Within rev-vdW-DF2, the reaction SiH3Cl* → SiH3* + Cl* on Ni/Si-terminated NiSi(111) (remark: a lower path, on which other bonds change too, may exist) is found to have a stretched Si-Cl bond length in the TS geometry (bond breaking) of 2.31 Å, a modulus of the imaginary harmonic frequency of the transition structure on a rigid slab of 268 cm-1, a Bader charge on the adsorbate in the transition state (net) of -0.18 e and a ZPE correction to the forward barrier of -0.02 eV.
surface decomposition of SiH₂Cl* to SiH₂* + Cl* on the Si termination of TiSi₂(111) in the C54 phase was studied in rev-vdW-DF2, where its stretched Si-Cl bond length in the TS geometry (bond breaking) equals 2.85 Å, its modulus of the imaginary harmonic frequency of the transition structure on a rigid slab equals 49 cm-1, its Bader charge on the adsorbate in the transition state (net) equals -0.67 e and its ZPE correction to the forward barrier equals -0.02 eV.
Within rev-vdW-DF2, chlorine transfer from adsorbed SiCl₃N(C(CH₃)(NCH₃))(CH₃) to the Si-terminated (011) face of IrSi (axis order b < a < c) to form SiCl₂N(C(CH₃)(NCH₃))(CH₃)* + Cl* (remark: DFT didn't follow the whole path) is found to have a stretched Si-Cl bond length in the TS geometry (bond breaking) of 2.12 Å, a modulus of the imaginary harmonic frequency of the transition structure on a rigid slab of 78 cm-1, a Bader charge on the adsorbate in the transition state (net) of -0.36 e and a ZPE correction to the forward barrier of -0.05 eV.
Within rev-vdW-DF2, *SiCl₃ → *SiCl₂ + *Cl on NiSi₂(111) (Si-terminated) is found to have a stretched Si-Cl bond length in the TS geometry (bond breaking) of 2.32 Å, a modulus of the imaginary harmonic frequency of the transition structure on a rigid slab of 79 cm-1, a Bader charge on the adsorbate in the transition state (net) of -0.31 e and a ZPE correction to the forward barrier of -0.03 eV.
the reaction SiCl2CH3* → SiClCH3* + Cl* on Si-terminated CoSi2(111) was studied in rev-vdW-DF2, where its stretched Si-Cl bond length in the TS geometry (bond breaking) equals 2.84 Å, its modulus of the imaginary harmonic frequency of the transition structure on a rigid slab equals 60 cm-1, its Bader charge on the adsorbate in the transition state (net) equals -0.40 e and its ZPE correction to the forward barrier equals -0.01 eV.
the reaction SiHCl2* → SiHCl* + Cl* on W(110) was studied in rev-vdW-DF2 (remark: the saddle is mainly another motion than the bond's breaking), where its stretched Si-Cl bond length in the TS geometry (bond breaking) equals 2.30 Å, its modulus of the imaginary harmonic frequency of the transition structure on a rigid slab equals 21 cm-1, its Bader charge on the adsorbate in the transition state (net) equals -0.62 e and its ZPE correction to the forward barrier equals -0.01 eV.
Within rev-vdW-DF2, the reaction SiCl* → Cl* + Si* on Rh(111) is found to have a stretched Si-Cl bond length in the TS geometry (bond breaking) of 2.60 Å, a modulus of the imaginary harmonic frequency of the transition structure on a rigid slab of 104 cm-1, a Bader charge on the adsorbate in the transition state (net) of 0.42 e and a ZPE correction to the forward barrier of -0.02 eV.
the loss of one Cl atom from adsorbed SiCl₂F to the Co/Si-terminated CoSi(100) surface, leaving SiClF* and Cl* was studied in rev-vdW-DF2, where its stretched Si-Cl bond length in the TS geometry (bond breaking) equals 2.68 Å, its modulus of the imaginary harmonic frequency of the transition structure on a rigid slab equals 82 cm-1, its Bader charge on the adsorbate in the transition state (net) equals -0.38 e and its ZPE correction to the forward barrier equals -0.01 eV.
*SiClOCH₃ → *SiOCH₃ + *Cl on TaSi₂(101̄2) (Si-terminated) was studied in rev-vdW-DF2, where its stretched Si-Cl bond length in the TS geometry (bond breaking) equals 2.35 Å, its modulus of the imaginary harmonic frequency of the transition structure on a rigid slab equals 41 cm-1, its Bader charge on the adsorbate in the transition state (net) equals -0.52 e and its ZPE correction to the forward barrier equals -0.02 eV.
dissociation of adsorbed SiCl₃I into adsorbed SiCl₂I and an adsorbed Cl atom on Si-terminated PtSi(011) (axes b < a < c) was studied in rev-vdW-DF2 (remark: further bonds break past the saddle), where its stretched Si-Cl bond length in the TS geometry (bond breaking) equals 2.26 Å, its modulus of the imaginary harmonic frequency of the transition structure on a rigid slab equals 76 cm-1, its Bader charge on the adsorbate in the transition state (net) equals -0.31 e and its ZPE correction to the forward barrier equals -0.04 eV.
Within rev-vdW-DF2, *SiH₃Cl → *SiH₃ + *Cl on NbSi₂(101̄2) (Si-terminated) is found to have a stretched Si-Cl bond length in the TS geometry (bond breaking) of 2.53 Å, a modulus of the imaginary harmonic frequency of the transition structure on a rigid slab of 115 cm-1, a Bader charge on the adsorbate in the transition state (net) of -0.86 e and a ZPE correction to the forward barrier of -0.02 eV.
Within rev-vdW-DF2, the reaction cyclo[CH(SiCl3)CHCHCHCH]* → cyclo[CH(SiCl2)CHCHCHCH]* + Cl* on Si-terminated hexagonal MoSi2(10-11) (remark: the barrier may be too low, as DFT didn't follow the whole path) is found to have a stretched Si-Cl bond length in the TS geometry (bond breaking) of 3.00 Å, a modulus of the imaginary harmonic frequency of the transition structure on a rigid slab of 50 cm-1, a Bader charge on the adsorbate in the transition state (net) of -1.70 e and a ZPE correction to the forward barrier of -0.04 eV.
Within rev-vdW-DF2, *SiCl₃I → *SiCl₂I + *Cl on Mo₃Si(110) (Si-terminated) (remark: DFT didn't follow the whole path) is found to have a stretched Si-Cl bond length in the TS geometry (bond breaking) of 2.12 Å, a modulus of the imaginary harmonic frequency of the transition structure on a rigid slab of 70 cm-1, a Bader charge on the adsorbate in the transition state (net) of -0.21 e and a ZPE correction to the forward barrier of -0.02 eV.
Within rev-vdW-DF2, the SiClCH₂CHCH₂* → SiCH₂CHCH₂* + Cl* step on the Ni-terminated δ-Ni₂Si(100) slab (axes b < a < c) is found to have a stretched Si-Cl bond length in the TS geometry (bond breaking) of 2.52 Å, a modulus of the imaginary harmonic frequency of the transition structure on a rigid slab of 31 cm-1, a Bader charge on the adsorbate in the transition state (net) of -0.05 e and a ZPE correction to the forward barrier of -0.02 eV.